DFT results

r2SCAN+rVV10 run on triclinic Hg8Cd7MoTe8S8 (P1) finished: density = 6.62 g/cm³, energy above competing phases = 187 meV/atom, cohesive energy = 2.36 eV/atom, states at Fermi level = 0.00 per eV per atom
r2SCAN+rVV10 run on AgBe2AlTe4 (I-4) finished: density = 5.30 g/cm³, energy above competing phases = 30 meV/atom, cohesive energy = 3.49 eV/atom
r2SCANh run on cubic Mg32Si15P (Im-3m), ISPIN = 1 finished: density = 2.03 g/cm³
r2SCAN+rVV10 run on trigonal Ta2NiS4 (P-3m1) finished: density = 7.88 g/cm³, energy above competing phases = 66 meV/atom, cohesive energy = 5.89 eV/atom, states at Fermi level = 0.18 per eV per atom
r2SCAN+rVV10 run on CaAl2Si2-type BaMg2As2 finished: density = 4.18 g/cm³, energy above competing phases = -126 meV/atom, cohesive energy = 3.55 eV/atom
DFT (r2SCAN) run on Ti2Si2O7 (C2/m) finished: density = 3.61 g/cm³, energy above competing phases = 39 meV/atom, cohesive energy = 6.56 eV/atom
DFT (r2SCAN) run on orthorhombic Sc5Zr5Ga6 (Amm2) finished: density = 5.48 g/cm³, energy above competing phases = 35 meV/atom, cohesive energy = 4.66 eV/atom, states at Fermi level = 0.92 per eV per atom
DFT (r2SCAN) run on RbCdAuS2 (Pcca) finished: density = 5.50 g/cm³, energy above competing phases = 1 meV/atom, cohesive energy = 3.07 eV/atom